DFT results

| compound | space group | system | functional | remark | result |
|---|---|---|---|---|---|
| BaSrMgAs2 | Cmc21 | holes | r2SCAN with spin–orbit coupling | - | (PF/τ)_max (300 K) 6.2 ×10¹⁰ W/(m K² s); (PF/τ)_max (600 K) 17 ×10¹⁰ W/(m K² s); (PF/τ)_max (900 K) 27 ×10¹⁰ W/(m K² s) |
| orthorhombic Bi3 Sr2 | Pnna | conduction-band electrons | r2SCAN with spin–orbit coupling | The undoped crystal's own electrons and holes change the coefficient by 10 μV/K or more up to 10²¹ per cm³ at 300 K, up to 10²¹ at 600 K and up to 10²¹ at 900 K, and the second set's often at heavier doping and lower temperature too. Those values hang on the overlap, and on giving electrons and holes the same relaxation time. r2SCAN can close a real gap. HSE06 gives these bands no gap | (PF/τ)_max (300 K) 0.75 ×10¹⁰ W/(m K² s); (PF/τ)_max (600 K) 2.2 ×10¹⁰ W/(m K² s); (PF/τ)_max (900 K) 3.9 ×10¹⁰ W/(m K² s) |
| hexagonal Ca1 Hg1 Sn1 | P63mc | mobile holes (h⁺) | r2SCAN with spin–orbit coupling | The undoped crystal's own electrons and holes change the coefficient by 10 μV/K or more up to 10²⁰ per cm³ at 300 K, up to 10²⁰ at 600 K and up to 10²⁰ at 900 K, and the second set's often at heavier doping and lower temperature too. Those values, of which some even have their sign reversed, hang on the overlap, and on giving electrons and holes the same relaxation time. r2SCAN can close a real gap. HSE06 gives these bands no gap | (PF/τ)_max (300 K) 1.6 ×10¹⁰ W/(m K² s); (PF/τ)_max (600 K) 5.7 ×10¹⁰ W/(m K² s); (PF/τ)_max (900 K) 11 ×10¹⁰ W/(m K² s) |
| rhombohedral Ga2 O7 Sb2 Sr1 | R32 | conduction-band electrons | HSE06 with spin–orbit coupling | - | (PF/τ)_max (300 K) 15 ×10¹⁰ W/(m K² s); (PF/τ)_max (600 K) 28 ×10¹⁰ W/(m K² s); (PF/τ)_max (900 K) 38 ×10¹⁰ W/(m K² s) |
| orthorhombic Br1 Dy1 S1 | Pmmn | conduction-band electrons | HSE | - | (PF/τ)_max (300 K) 21 ×10¹⁰ W/(m K² s); (PF/τ)_max (600 K) 57 ×10¹⁰ W/(m K² s); (PF/τ)_max (900 K) 88 ×10¹⁰ W/(m K² s) |
| cubic zirconium pyrophosphate | Pa-3 | conduction-band electrons | HSE06 with spin–orbit coupling | - | (PF/τ)_max (300 K) 11 ×10¹⁰ W/(m K² s); (PF/τ)_max (600 K) 21 ×10¹⁰ W/(m K² s); (PF/τ)_max (900 K) 23 ×10¹⁰ W/(m K² s) |
| tetragonal ordered ZnSn0.5Si0.5P2 | I-4 | conduction-band electrons | r2SCAN with spin–orbit coupling | - | max. power factor/τ (Seebeck magnitude ≥ 100 μV/K, T = 300 K) 2.7 ×10¹⁰ W/(m K² s) |
| ZnGaAlTe2Se2 | P1 | electrons | HSE06 with spin–orbit coupling | - | max. power factor/τ (Seebeck magnitude ≥ 100 μV/K, T = 300 K) 5.4 ×10¹⁰ W/(m K² s) |